Q: What does DFT-PBEsol give for Sb substituting for Se in Mn2SeTe (space group P-6m2) (1 in 9)?
A: The cell length a is 3.825 Å, the cell length c is 6.169 Å, the avg. dopant–NN distance (6 neighbors) is 2.716 Å and the lattice volume change on a per-atom basis is -0.331 %.

Q: What does DFT-r2SCAN give for a Mg dopant on a Bi site (Mg_Bi) (site 2 of 2) in a sheet of InBi2SbS2Te4 (1/4 substitution) (remark: doubtful)?
A: The E_vac − EF is 5.78 eV.

Q: What does PBE+D3(BJ) give for P substituting for S (next to 3 Hf) in HfZrS4 (space group P-3m1) (under +1.5% of biaxial strain in the (0001) plane, 1 in 16)?
A: The energy of substitution is 2.77 eV.

Q: What does PET-OMat-S (machine-learned potential) give for the (010) facet of NiCoGeSi (space group Pmc21, No. 26) (slab thickness = 5.8 Å)?
A: The surface formation energy is 1.88 J m-2.

Q: What does DFT-PBEsol give for the (001) facet of zabuyelite (Li2CO3) (space group C2/c, No. 15) (slab thickness = 5.6 Å)?
A: The surface formation energy is 0.20 J m-2.

Task: estimate the PET-OMat-S (machine-learned potential) result for the (11-20) facet of GaInAs2 (space group P3m1, No. 156) (slab thickness = 10.3 Å).
Answer: surface formation energy 0.39 J m-2

Q: What does DFT (LDA) give for a Se dopant on a Br site (Se_Br) in CdI2-type MgBr2 (-0.5% biaxial strain in the (0001) plane, 1/18 doping)?
A: The net spin magnetic moment per cell is 0.999 μ_B and the largest single-site spin moment (m_max) is 0.424 μ_B.

Task: estimate the PBE+D3(BJ) result for YKF2I2 (space group R3m, No. 160).
Answer: mean atomic volume 27.2 Å³/atom